Calculated properties

the reaction CO* → C* + O* on Si-terminated HfSi(210) (axes b < c < a) by RPBE//rev-vdW-DF2 (remark: the surface itself rearranges) -> forward activation barrier from the adsorbed reactant 1.83 eV, ETS − E(gas-phase reactant) 1.00 eV
4H-SiC (P63mc) with V on 1.56% of the Si sites (7.6×10²⁰ cm⁻³), periodic array of neutral dopants, site beside 4 C (quasi-cubic), at the undoped r2SCAN lattice, site symmetry m, no spin-orbit coupling by r²SCAN (remark: not checked against measurements; another form is close in energy, and other methods may prefer it) -> V contribution to the conduction band minimum 16 %, minority-minus-majority spin splitting of the conduction band minimum (CBM) -0.015 eV
hydrolysis of the Si–H bond of the silicon cluster model SiH(SiH3)(OH)-H in water, 3 further explicit waters, in pure water, associative path by ωB97M-V/SMD//B3LYP-D4 (remark: this method missed its lab check; in ωB97M-V/SMD it lies below a neighboring minimum, so is no barrier from that side) -> G(TS1) − ΣG(isolated reactants) at 25 °C (Si–O bond formation and 2 H transfers) 91.3 kJ/mol
diamond (C), Be(C) defect, charge +1, spin 3/2, about Td symmetry, nucleus: C with 4 C at 1.53 to 1.55 Å, 3.9 Å from the atom with the most spin, mean of 12 alike by HSE06 -> ¹³C isotropic hyperfine parameter a_iso 4.47 MHz, dipolar part of the ¹³C hyperfine interaction, (A∥ − A_iso)/2 1.82 MHz, Voronoi spin population of the atom 0.038 electrons, integrated s spin density inside the atomic PAW sphere 0.003 electrons, site-projected net spin of p character (PAW sphere) 0.028 electrons
reaction Ti(N(CH3)2)2Cl2* → Ti(CH3NCH2)(N(CH3)2)Cl2* + H* on Al-terminated Al3Ti(110) precovered with 17.1 H per nm², 1.4 nm² cell by rev-vdW-DF2 (remark: the barrier may be far too high, as the path may not begin at the reactant's lowest pose; the layer rearranges into a higher form than its reference, and a lower one may exist; the search may have missed a lower arrangement of the layer; the barrier may be too low, as DFT didn't follow the whole path) -> d(C–H) at the transition state for the bond being cleaved 1.81 Å, modulus of the imaginary harmonic frequency of the transition structure on a rigid slab 391 cm-1, net adsorbate charge at the transition state from Bader analysis -1.38 e, E_ZPE(TS) − E_ZPE(IS) -0.15 eV
RhSi (space group Pnma), Ar(i) diffusion, at rest Ar takes a site of Si and pushes that atom out by PBEsol on rescaled r2SCAN geometries (remark: not checked against measurements; the small cell strains the interstitial, raising its energy; the small cell strains the saddle, raising its energy; a lower path may have been missed) -> migration energy for three-dimensional diffusion excluding zero-point energy 1.85 eV, Em for 3D diffusion (incl. r2SCAN ZPE) 1.83 eV
OH-terminated AlN(0001) with H2O replacing OH on one in four of the top Al atoms, N atom (in C2H8N, which has no bond to the surface; bonded to 2 H and 2 C; donating 2 H bonds to O) of reacted HNMe2 (turned into C2H8N (with H from the slab, with no bond to the surface)), coverage 1.00 per nm² by r2SCAN ΔSCF on r2SCAN+rVV10 geometries (remark: its lab check passed, but had no case like this; the slab has an unscreened polarization field; the surface is metastable, as it has a lower form; other products may be lower) -> final-state relaxation term in BE(N 1s) − BE(substrate N 1s) 1.47 eV
unsupported 8-cation-layer (011) slab cleaved from ferroelectric o-ZrO2 (Pca21), polar axis c, with 1 HF taken up on each face per 38 Å² cell by one-shot HSE06 on r2SCAN+rVV10 orbitals and geometries (remark: not checked against measurements; the bare film is only metastable; it may have no barrier to the lower form; sensitive to the arrangement of H; only metastable) -> ionisation energy change ΔIE from the bare film (bulk band-edge reference, two-face average) 1.73 eV
reaction Ir(CH3C(O)CHC(CH2)O)(acac)* → Ir(acac)* + CH3C(O)CHC(CH2)O* on Al/Ir-terminated IrAl(110), acac: acetylacetonate by harmonic transition-state theory on RPBE//rev-vdW-DF2 -> log10 k_fwd (s⁻¹) at 200 °C 9.2, log10 k_fwd (s⁻¹) at 300 °C 10.0, log10 k_fwd (s⁻¹) at 400 °C 10.6, log10 of the backward rate constant in site⁻¹ s⁻¹ at 300 °C and unit coverages 12.1
uncovered (110) surface of SnO2 with the rutile structure, ordered monolayer of the phosphonic acid C11H25O4P (R-PO(OH)2 → RPO3H* + H*, R = 11-hydroxyundecyl, H* on a surface anion), 4.66 molecules per nm², 2 per cell by rev-vdW-DF2 (remark: this kind of calculation missed its lab check; sensitive to the slab's thickness; such tilts were far too large; not every molecule is bonded to the surface; a proton has passed between the heads, so the equation gives their average form) -> avg. tail tilt vs. surface normal 35.5 deg
Al3InP4 (space group P-43m), Gd(Al) defect, an ordered alloy by DD-RSH-CAM -> sole stable charge state 0.00 e
monoclinic HfO2, (Cu(i)–Lu(Hf)) defect complex, charge -1, spin 1/2, about C1 symmetry, nucleus: Hf with 7 O at 2.08 to 2.30 Å and 1 Cu at 2.59 Å, 2.59 Å from the atom with the most spin by r2SCAN on HSE06 geometries (remark: hardly checked against measurements for such a metal; this charge is never the stable one; the orbital term is left out, and may be large; the isotropic part lacks core polarization) -> ¹⁷⁷Hf Fermi contact hyperfine interaction 31.9 MHz, ¹⁷⁷Hf anisotropic hyperfine parameter b (A∥ = a + 2b) 7.85 MHz
gas-phase dissociative ionization e⁻ + P(NEt2)2(OH) → P(NEt2)2 + OH⁺ + 2 e⁻ by PBE0-D3(BJ)//ωB97X-D3(BJ) (remark: not checked against measurements) -> Eth (thermochemical, 0 K) 16.92 eV
beta-Ga2O3, (V(O)–Li(Ga)) defect complex, charge +1, spin 1/2, on the Ga site with 4 O at a mean 1.84 Å and the O site with 3 Ga at a mean 1.91 Å, about C1 symmetry, nucleus: Ga with 4 O at 1.83 to 1.86 Å, 3.34 Å from the atom with the most spin by DD-PBE0 on HSE06 geometries -> ⁶⁹Ga quadrupolar coupling constant CQ 17.1 MHz, Voronoi spin population of the atom -0.002 electrons
antiparallel bilayer of CdI2-type ZnBr2 on GaSe midway between AbbA BaC and AbbA CbA stacking, sites lettered from the bottom, anions in capitals, strained to a common lattice by rev-vdW-DF2 (remark: not checked against measurements) -> dipole potential step (upper vacuum relative to lower vacuum) 66.1 mV
step c-[CH(O)CH2CH2CHCHCH2CH2CH](ad) → cod(ad) + O(ad) on the (111) facet of Pt, cod: 1,5-cyclooctadiene by RPBE//rev-vdW-DF2 (remark: not checked against measurements) -> reaction energy with each species adsorbed separately -0.23 eV
amorphous mixed oxide of indium, gallium and zinc in the atomic proportions 2:1:2, Zn atom (bonded to 4 O at 1.96 to 2.12 Å), defect-free, quenched sample 7 by LAK on r2SCAN geometries (remark: such values missed their lab check; a learned potential made the glass) -> ⁶⁷Zn quadrupolar coupling constant C_Q -19.1 MHz
amorphous mixed oxide of indium, gallium and zinc in the atomic proportions 2:1:1, O atom (neighbours Ga at 1.82 Å (which has 4 O), In at 2.07 Å (5 O), In at 2.17 Å (5 O)), defect-free, quenched sample 5, 1 eV broadening, energy scale calibrated to ZnO's measured peak by LAK with a full core hole on r2SCAN geometries (remark: such values missed their lab check; a learned potential made the glass) -> photon energy at which the O K-edge absorption cross section first reaches 0.25 Mb 532.09 eV, O K-edge XAS intensity-weighted average energy (IWAE, 528–548 eV) 538.55 eV, position of the 1st of 2 absorption peaks at the O K edge 536.2 eV, E_peak (O K-edge XAS, 2nd of 2 peaks) 546.8 eV
antiparallel bilayer of CdI2-type ZnBr2 on SnS2 in AbC CbA stacking, sites lettered from the bottom, anions in capitals, strained to a common lattice by r2SCAN+rVV10 (remark: not checked against measurements) -> energy referenced to the AbC AcB stacking order 60.91 meV per unit cell, spacing of the atomic planes bounding the van der Waals gap 3.824 Å, dipole potential step (upper vacuum relative to lower vacuum) 15.2 mV
alpha-Al2O3, (V(O)–F(O)) defect complex, net spin 1 μB at charge 0 and 0 μB at charge -1 by DD-r2SCAN (remark: such values missed their lab check) -> luminescence band width at 0 K for capture of a hole by the defect with charge -1 0.75 eV
F-43m ZnTe host with sodium incorporated at 3.12% of the zinc lattice positions (5.6×10²⁰ cm⁻³), periodic array of neutral dopants, at the undoped r2SCAN+rVV10 lattice, no spin-orbit coupling by r²SCAN (remark: not checked against measurements) -> rigid-band Fermi energy measured downward from the valence band edge of the dopant-free host at matched hole density 0.160 eV, density of states at the Fermi energy for a rigid-band model of the pristine host with equal hole density 5.3e+21 per eV per cm³
protonolysis reaction SiI(OCH3)3(g) + HI(g) → SiI2(OCH3)2(g) + CH3OH(g) by r2SCAN-D4//ωB97X-D3(BJ) -> reaction enthalpy ΔHr (298 K) 42.2 kJ/mol
amorphous indium-gallium oxide (3:1 In:Ga), O atom (bonded to 3 In and 1 Ga at 1.89 to 2.33 Å), defect-free, quenched sample 7 by LAK on r2SCAN geometries (remark: such values missed their lab check; a learned potential made the glass) -> oxygen-17 quadrupolar coupling C_Q -3.12 MHz
amorphous indium-gallium oxide (1:1 In:Ga), O atom (bonded to 1 In and 2 Ga at 1.85 to 2.15 Å), defect-free, quenched sample 6 by LAK on r2SCAN geometries (remark: such values missed their lab check; a learned potential made the glass) -> oxygen-17 quadrupolar coupling C_Q 4.67 MHz
α-quartz SiO2(0001) originally carrying 9.7 geminal silanols per square nanometre, with Cl in place of OH at 6.3 per square nanometre, recoil ejection of SiCl2 from the surface, kick along the outward normal to the group SiCl2 as a whole, which has 2 Si-O bonds to the surface and whose Si lies 3.86 Å below the highest atom, 1.44 nm² cell at 0 K by r2SCAN+rVV10 on r2SCAN geometries (remark: not checked against measurements) -> energy cost of removing a neutral SiCl2 group with both fragment and surface held rigid 10.65 eV
GaP, Rh(Ga) defect by G₀W₀@r2SCAN + r2SCAN relaxation energies (remark: less sure for a partly filled d or f shell; a charge may not be stable; not converged with the cell's size; not checked against measurements) -> (2+/1+) charge transition level above the VBM 0.09 eV
growth of solid Mo5Si3 from vapor-phase reactants (5 Mo(CO)6 + 3 SiH3CH3 → Mo5Si3 + 30 CO↑ + 3 H2↑ + 3 CH4↑) by CCSD(T) with measured sublimation enthalpies and rev-vdW-DF2's formation energy of the solid -> heat of reaction at 298 K (ΔH) 8.38 eV
amorphous indium-zinc oxide (5:1 In:Zn), In atom (neighbours O at 2.12, 2.18, 2.19, 2.26, 2.31 and 2.46 Å; nearest metal In at 3.40 Å; 4.68 Å from the defect) at an O vacancy with one H 2.6 Å away (charge 0; as H on metal; the missing O was bonded to 3 In; the metals nearest to the vacant site are In at 2.0 Å, In at 2.1 Å, In at 2.3 Å, Zn at 3.3 Å and Zn at 3.3 Å) by HSE06 on r2SCAN geometries (remark: a learned potential made the glass; it may ionize in a larger cell; this form is never the stable one in HSE06) -> local s spin magnetization inside the PAW sphere 0.003 electrons, spin-up minus spin-down p occupancy of the atom's PAW sphere 0.001 electrons, d component of the site-projected spin magnetisation (PAW sphere) 0.000 electrons
decomposition of Si3H8* to SiH3SiH2* + SiH3* on PF3-covered Co/Si-terminated CoSi(100) at 4.3 PF3/nm², 1.17 nm² cell by RPBE//rev-vdW-DF2 (remark: not checked against measurements) -> reaction energy with each species adsorbed separately 0.18 eV
CSi (space group F-43m), Al substituting for Si at the C core of a 90° Shockley partial, Burgers vector 1/6⟨112⟩, line along ⟨110⟩, glide plane (111), core structure: glide set, with the double-period reconstruction, one defect per 12.3 Å of line by HSE06 on r2SCAN geometries (remark: the same calculation in r2SCAN missed its lab check in Si) -> defect–dislocation interaction energy at defect charge q = -1, with attraction counted as positive 0.51 eV
gas-phase dissociative electron attachment e⁻ + As(NH2)(NHtBu)2 → As(NH2)(NHtBu)⁻ + NHtBu by B2GP-PLYP-D3(BJ)//ωB97X-D3(BJ) (remark: not checked against measurements) -> Eth (thermochemical, 0 K) 2.07 eV
AlAs, Al vacancy, charge -3 by r2SCAN + T-matrix (remark: not checked against measurements; the defect's scattering is probably a little low; a charged defect's resonance can depend on the cell's size; the change in the bonds probably reaches beyond the atoms calculated; a lower structure may have been missed; this charge state may not be the stable one) -> frequency of the lowest phonon-scattering resonance, sharp or broad, determined from scattering phase shifts 3.3 THz